Computed values

1. α-cristobalite SiO2(101) with 4.9 single silanols per nm², those unreacted O-H bonds that were held in place (6 per cell) around the step O-H* + Ir(MeCp)(chd) → O-Ir(chd)* + MeCpH (chd = 1,3-cyclohexadiene), 1.6 nm² cell: finite-field PBEsol (remark: not checked against measurements; each bond is taken as a local mode) integrated molar absorption coefficient summed over their IR stretching bands (before the step, field normal to the surface) 36 km/mol